Computed values

We ran r2SCAN+rVV10 on Rb2Sc2US6 in C2/m and found that its volume is 27.2 Å³ per atom. When rhombohedral Sr2La2In3 in #166 is calculated with DFT (r2SCAN), the volume is 35.9 Å³ per atom. When orthorhombic Mg2Pt3Cu in #65 is calculated with DFT (r2SCAN), the states at Fermi level with spin-orbit coupling is 0.29 per eV per atom and the cohesive energy with spin-orbit coupling is 4.45 eV/atom. When IrSb in P63/mmc is calculated with DFT (r2SCAN), the resistivity times mean free path along worst axis is 10.4 ×10⁻¹⁶ Ω m². We ran r2SCAN+rVV10 on CuC5N2H5I in P-1 and found that its hole density of states mass is 4.2 m_e, its effective density of valence states at 300 K is 2.1e+20 per cm³ and its distance to the next valence band is 0.16 eV. We ran r2SCAN+U on orthorhombic V2O3F in #63 and found that its mean Bader charge (V) is 2.11 e, its mean Bader charge (O) is -1.15 e and its mean Bader charge (F) is -0.76 e. When tetragonal SrMg6Ga2 in #123 is calculated with DFT (r2SCAN), the quadrupole coupling size (Ga) is 8.38 MHz and the highest NQR line (Ga) is 4.19 MHz. When tetragonal Y5SnBi4 in #87 is calculated with r2SCAN+rVV10, the formation energy is -1.04 eV per atom. We ran DFT (r2SCAN) on monoclinic Ca2YZrAs4 in #10 and found that its volume is 24.4 Å³ per atom. When orthorhombic LiBa2Ag4Al5 in #38 is calculated with DFT (r2SCAN), the nearest neighbours (Ag–Al) is 2.64 Å, the nearest neighbours (Li–Al) is 2.73 Å, the nearest neighbours (Ba–Ag) is 3.44 Å and the nearest neighbours (Ba–Al) is 3.52 Å. When monoclinic C10H24N2O4 in #12 is calculated with r2SCAN+rVV10, the electron density of states mass is 5.2 m_e, the effective density of conduction states at 300 K is 3e+20 per cm³, the distance to the next conduction band is 0.81 eV, the hole mass is 5.9 m_e, the hole density of states mass is 14 m_e and the effective density of valence states at 300 K is 1.3e+21 per cm³. We ran hybrid DFT (HSE06) on triclinic C10H20I8S4 in #2 and found that its theoretical band gap is 2.78 eV. When monoclinic Ba2Sn2Sb2P in #12 is calculated with r2SCAN+rVV10, the resistivity times mean free path along worst axis is 98.0 ×10⁻¹⁶ Ω m². When monoclinic Co2GeAs in #14 is calculated with DFT (r2SCAN), the electrons per atom (filled shells, As 4s) is 1.6, the band centre from the Fermi level (filled shells, As 4s) is -12.06 eV, the electrons per atom (filled shells, As 4p) is 3.5 and the band centre from the Fermi level (filled shells, As 4p) is -4.67 eV. We ran DFT (r2SCAN) on tetragonal LiHfON in #123 and found that its nearest neighbours (Hf–O) is 2.09 Å and its nearest neighbours (Li–N) is 2.09 Å. We ran DFT (r2SCAN) on Pb5O4(SO4) in P21/c and found that its electron mass (at 6° from a) is 0.57 m_e, its electron mass (at 6° from the normal to the ab plane) is 0.87 m_e and its electron mass (along b) is 0.90 m_e.